First-principles data

Formula	Symmetry	System	Functional	Result	expt.
ordered W0.5Mo0.5	No. 65	(1 1 3) face	r²SCAN	γ_surf 3.4 J m⁻²	-
ScYLi2C2	No. 160	-	Slack's formula on r2SCAN's elastic constants	κL (Slack, 300 K) 13.6 W/m·K	-
GaCd2AsS2	No. 31	-	r2SCAN+rVV10	volumetric mass density 4.98 g/cm3; formation energy with respect to competing phases 10 meV atom⁻¹; energy of cohesion 3.14 eV atom⁻¹	-
scandium tribromide	No. 193	temperature: 300	r2SCAN+rVV10	c-axis κ_lat at 300 K from first-principles Boltzmann transport (r²SCAN) 7.80 W/m·K	-
PtTe8	No. 69	(0 1 2) face	r2SCAN+rVV10	γ_surf 0.3 J m⁻²	-
ferrous oxide	No. 12	-	r²SCAN	formation energy per atom -1.3 eV atom⁻¹	FeO (NaCl type, Fm-3m): formation enthalpy -266 kJ/mol, or -1.38 eV/atom
Sc3CS2	No. 12	(1 0 -1) face	r²SCAN	γ_surf 0.9 J m⁻²	-
Sc5As4Se	Immm	-	phonons alone in r2SCAN, at 300 K	r2SCAN electron mean free path at 300 K, including any spin-orbit correction 16.7 nm; ρph(300 K) 17.78 μΩ cm	-
Be4Cu3Co	No. 229	(2 1 1) face	r²SCAN	γ_surf 2.4 J m⁻²	-
CuLiSb	No. 216	-	phonons alone in PBEsol, at 300 K, with spin-orbit coupling	resistivity due to phonon scattering at 300 K, calculated with spin-orbit interaction 8.41 μΩ cm; electron mean free path at 300 K including spin-orbit coupling 13.3 nm	-
Ni3GeO8	No. 166	(10-11) face, non-spin-polarized	r²SCAN	γ_surf 2.1 J m⁻²	-
Co5CaO10	No. 2	-	r2SCAN+U	B0 92 GPa	-
RuTeSe	No. 198	(1 0 0) face	r²SCAN	γ_surf 0.9 J m⁻²	-
Pt16Pd4As5Se11	No. 1	-	r²SCAN	E-modulus 123 GPa	-
Fe5B2N2F10	No. 4	-	r2SCAN+U	V/N 12 Å3/atom	-
AgMg2AlS4	I-42m	-	r²SCAN	volumetric mass density 2.96 g/cm3; formation energy with respect to competing phases 7 meV atom⁻¹; energy of cohesion 3.99 eV atom⁻¹	-
bismuth silicon oxide	No. 82	(1 1 0) face	r²SCAN	γ_surf 0.5 J m⁻²	-
Ru3NbTa2	No. 51	(2 1 1) face	r²SCAN	electron work function 4.3 eV	-
CuPt-ordered In2AsP	R3m	-	r2SCAN+rVV10	calculated band gap 0.5 eV	-
RhSr3	No. 12	-	r²SCAN	phonon-limited resistivity at 300 K along the most conductive direction (r2SCAN) 17.42 μΩ cm; resistivity anisotropy ρ_max/ρ_min (r2SCAN) 1.73; r2SCAN electron-phonon resistivity at 77 K in the Ziman approximation 4.99 μΩ cm; r2SCAN phonon-limited TCR at 300 K 0.340 % per K; r2SCAN Drude scattering time τ at 300 K 29.5 fs; ħω_p (r²SCAN) 2.73 eV	-
SnGa3LiP4	No. 156	-	r2SCAN+rVV10	formation energy per atom -0.4 eV atom⁻¹	-
GeICl	No. 62	carriers: electrons	HSE	HSE06 electron effective mass along the lightest direction 0.22 m_0; HSE06 electron effective mass along the heaviest direction 6.56 m_0; assured electron density-of-states effective mass (HSE06) 1.73 m_0; HSE06 conduction-band complexity factor 6.9; assured Fermi surface complexity factor for electrons from HSE06 6.8; minimum vertical separation between the two lowest conduction bands near the CBM (HSE06) 0.00 eV	-
W2Si3As3S4	No. 174	-	r2SCAN+D4, harmonic	minimum optical phonon frequency at q = 0 (r2SCAN, imaginary given as negative) 2 cm-1; maximum Γ-point phonon frequency ω_max (r²SCAN, no non-analytic term correction) 518 cm-1; r2SCAN minimum phonon frequency ω_min over cell-doubling modes (< 0 if imaginary) 1 cm-1; largest-magnitude imaginary frequency in the r2SCAN phonon spectrum (shown as negative, 0 if none) 0 cm-1; highest frequency in the r²SCAN phonon dispersion 518 cm-1; avg. phonon freq. (DFT, r2SCAN) 270 cm-1	-
LiO2	R-3m	-	LDA	largest atom-resolved magnetic moment 0.27 Bohr magnetons; magnetisation μ0M 0.00 T; abs(P(EF)) 0.00 %; energy of the lowest non-ferromagnetic order relative to the ferromagnetic state -8 meV per magnetic atom	-